{"compound": "quartz (silicon dioxide)", "space_group": "P3₂21", "system": "B-Al pair (B(Si)–Al(Si)), charge -1, spin 1/2, about C1 symmetry, nucleus: O with 1 B at 1.44 Å and 1 Si at 1.60 Å, 2.3 Å from the atom with the most spin", "method": "DD-PBE0 on HSE06 geometries", "remark": "HSE06, which gave the structure, may spread the hole too far", "isotropic hyperfine interaction with the oxygen-17 nucleus [MHz]": -22.5, "¹⁷O dipolar hyperfine coupling T (A∥ = a_iso + 2T) [MHz]": -9.41, "C_Q(¹⁷O) [MHz]": -6.28, "atomic spin population (Voronoi partitioning) [electrons]": 0.049}
{"compound": "monoclinic hafnium dioxide", "space_group": "P2₁/c", "system": "Hf vacancy defect, charge -3, spin 1/2, about C1 symmetry, nucleus: O with 2 Hf at 2.05 to 2.09 Å and 1 O at 2.20 Å, with the most spin", "method": "hybrid DFT (HSE06)", "remark": "this charge is never the stable one", "isotropic hyperfine interaction with the oxygen-17 nucleus [MHz]": -46.3, "¹⁷O dipolar hyperfine coupling T (A∥ = a_iso + 2T) [MHz]": -121, "C_Q(¹⁷O) [MHz]": -13.0, "electric field gradient asymmetry parameter": 0.21, "atomic spin population (Voronoi partitioning) [electrons]": 0.786, "atomic s spin population ρ_s (PAW sphere) [electrons]": 0.012}
{"compound": "corundum (aluminium oxide)", "system": "Al self-interstitial, charge +2, spin 1/2, about C3 symmetry, nucleus: O with 4 Al at 1.77 to 2.11 Å, 1.77 Å from the atom with the most spin, mean of 3 alike", "method": "DD-PBE0 on HSE06 geometries", "remark": "this charge is never the stable one", "isotropic hyperfine interaction with the oxygen-17 nucleus [MHz]": -15.5, "¹⁷O dipolar hyperfine coupling T (A∥ = a_iso + 2T) [MHz]": -2.39, "C_Q(¹⁷O) [MHz]": 2.81, "atomic spin population (Voronoi partitioning) [electrons]": 0.012}